First-principles data

## Sc3InS6 (space group R3)
DFT (r2SCAN) results
one-dimensional rms displacement of Sc atoms at 298 K: 0.091 Å
one-dimensional rms displacement of In atoms at 298 K: 0.098 Å
one-dimensional rms displacement of S atoms at 298 K: 0.093 Å

## SrCuP (space group P63/mmc), electrons
HSE06 + SOC results
Seebeck coefficient at 900 K and a carrier concentration of 1e+18 cm⁻³: 88 μV/K
Seebeck coefficient at 900 K and a carrier concentration of 1e+19 cm⁻³: -32 μV/K
Seebeck coefficient at 900 K and a carrier concentration of 1e+20 cm⁻³: -275 μV/K
Seebeck coefficient at 900 K and a carrier concentration of 1e+21 cm⁻³: -128 μV/K

## 3R-WSe2 (space group R3m, no. 160), n-type carriers
HSE06 + SOC results
(PF/τ)_max (300 K): 21 ×10¹⁰ W/(m K² s)
(PF/τ)_max (600 K): 60 ×10¹⁰ W/(m K² s)
(PF/τ)_max (900 K): 99 ×10¹⁰ W/(m K² s)

## ScTi2N2 (space group Immm, no. 71)
DFT (r2SCAN) results
highest phonon frequency ω_max: 600 cm^-1
mean phonon frequency: 370 cm^-1
Debye temperature from the first moment of the phonon density of states: 709 K
largest gap in the phonon spectrum: 101 cm^-1
zero-point vibrational energy (ZPVE): 68.7 meV atom⁻¹
specific heat cv at 298 K: 0.562 J g⁻¹ K⁻¹

## Ag3MgF7 (space group C2/m, no. 12)
hybrid DFT (HSE06) results
electronic contribution to the dielectric constant: 3.21
optical index n: 1.79
refractive index anisotropy (Δn): 0.210
reflectivity below the band gap: 0.080
electronic polarizability αe: 14.9 Å³ per formula unit

## SrCaZnAsP (space group Cmc21, no. 36)
DFT (r2SCAN) results
remark: signs depend on the cell's orientation
second-order non-linear optical coefficient d33: 12.4 pm/V
second-order non-linear optical coefficient d32: 4.83 pm/V
second-order non-linear optical coefficient d31: -0.53 pm/V

## Ho(C2O4)F·4H2O (space group C2/c, no. 15)
r2SCAN+rVV10 results
remark: has imaginary modes; without LO-TO splitting
highest optical phonon frequency at Γ: 3662 cm^-1

## Zr2InC MAX phase (space group P63/mmc)
r2SCAN + SOC results
remark: The undoped crystal's own electrons and holes change the coefficient by 10 μV/K or more up to 10²¹ per cm³ at 300 K, up to 10²¹ at 600 K and up to 10²¹ at 900 K, and the second set's often at heavier doping and lower temperature too. Those values hang on the overlap, and on giving electrons and holes the same relaxation time. r2SCAN can close a real gap. HSE06 gives these bands no gap
intrinsic electrical conductivity in the a direction divided by the relaxation time at room temperature: 410 ×10¹⁸ per Ω m s
intrinsic electrical conductivity in the a direction divided by the relaxation time at 600 K: 410 ×10¹⁸ per Ω m s
intrinsic electrical conductivity in the a direction divided by the relaxation time at 900 K: 410 ×10¹⁸ per Ω m s
intrinsic σ/τ along c at room temperature: 61 ×10¹⁸ per Ω m s
intrinsic σ/τ along c at 600 K: 63 ×10¹⁸ per Ω m s
intrinsic σ/τ along c at 900 K: 67 ×10¹⁸ per Ω m s